Calculated properties

TiWSSe3 (No. 156)
functional: PBE+D3(BJ)
heat of formation: -0.8 eV atom⁻¹